First-principles data

compound & system & theory & remark & electric quadrupole coupling constant C_Q of the O-17 nucleus [MHz] & quadrupolar asymmetry parameter η_Q \\
\hline
amorphous phase of InGaZnO4 (270 K/ps quench) & O atom (bonded to 1 In and 2 Ga; 2.74 Å from the defect) at interstitial H (charge -1; as H on metal; nearest metals Ga at 1.7 Å, Ga at 1.8 Å, Ga at 2.5 Å, In at 2.8 Å and Ga at 3.2 Å) & r²SCAN & such values missed their lab check; a learned potential made the glass; usually not the lowest form at this charge; includes a lasting rearrangement of the glass & 5.32 & 0.26 \\